Simulation summary

scalar-relativistic r2SCAN run on isolated neutral W–Hg diatomic system, lowest electronic state found finished: ε_HOMO(R = 0.45 Å) = -4.46 eV, ε_HOMO(R = 0.5 Å) = -3.27 eV, ε_HOMO(R = 0.6 Å) = -3.71 eV, ε_HOMO(R = 0.7 Å) = -4.89 eV, ε_HOMO(R = 0.8 Å) = -4.62 eV, ε_HOMO(R = 0.9 Å) = -4.62 eV
rev-vdW-DF2 run on atomic H adsorbed on Mo(110) precovered with 1.7 PhEt per nm², 1.75 nm² cell, PhEt: ethylbenzene (remark: this method missed its lab check on clean surfaces; the search may have missed a lower arrangement of the layer; the clean surface's cell may differ in width) finished: change in adsorption energy relative to the clean surface (positive = weaker binding) = 0.00 eV
DFT-r2SCAN run on glassy InGaZnO4, Zn atom (bonded to 5 O; 3.44 Å from the defect) at interstitial H (charge +1; as a hydroxyl; nearest metals Ga at 2.3 Å, Ga at 2.4 Å, Zn at 2.6 Å, Zn at 2.6 Å and Ga at 2.9 Å) (remark: such values missed their lab check; a learned potential made the glass) finished: QCC C_Q for Zn-67 = -12.4 MHz, EFG asymmetry parameter η = 0.40
rev-vdW-DF2 run on Al(N(CH3)2)2Cl* on Al3Sc(111) with mixed Al/Sc termination (remark: this method missed its lab check) finished: ΔE_ads (negative for stable adsorption) = -2.13 eV, formation energy with Al(s), CH4(g), NH3(g), HCl(g) and H2(g) as reference species = 0.05 eV
PBEsol on r2SCAN+rVV10 geometries run on (K, Ta) co-doped Ruddlesden-Popper Sr3Ti2O7 (2 K on Sr sites and 2 Ta on Ti sites per 2 formula units), lowest arrangement found, stress-free, space group C2, the ideal Ruddlesden-Popper cell's axes a ≤ b (remark: not checked against measurements) finished: ⟨Z*aa⟩ of K = 1.11 e, bb component of the Born effective charge tensor averaged over K sites = 1.11 e, average dynamical effective charge of potassium in the c direction = 1.39 e, ⟨Z*aa⟩ of Sr = 2.47 e, bb component of the Born effective charge tensor averaged over Sr sites = 2.47 e, average dynamical effective charge of strontium in the c direction = 2.64 e
HSE06 + Boltzmann transport with a constant mean free path run on LuAuAl (space group P-62m, #189), r2SCAN structure (remark: not checked against measurements) finished: orbital contribution to the transverse MR ratio (3-axis avg., B·λ = 100 T·nm) = 1.9 %, orbital contribution to the transverse MR ratio (3-axis avg., B·λ = 1000 T·nm) = 39 %, longitudinal orbital MR (three-axis average, field × mean free path = 100 T nm) = 0.74 %, longitudinal orbital MR (three-axis average, field × mean free path = 1000 T nm) = 12 %
rev-vdW-DF2 run on Al(N(CH3)3) adsorbed on Ru(0001) finished: net charge of the adsorbed species by Bader analysis = 1.56 e, ΔWF on adsorption, 1.02 nm² per adsorbate = -2.22 eV, highest harmonic vibrational frequency of the adsorbate = 3038 1/cm
scalar-relativistic r2SCAN run on isolated neutral Li–As diatomic system, lowest electronic state found, spin-unrestricted finished: net number of unpaired electrons at 0.1 Å = 0.00, net number of unpaired electrons at 0.125 Å = 0.00, net number of unpaired electrons at 0.15 Å = 0.00, net number of unpaired electrons at 0.2 Å = 0.00, net number of unpaired electrons at 0.25 Å = 0.00, net number of unpaired electrons at 0.3 Å = 0.00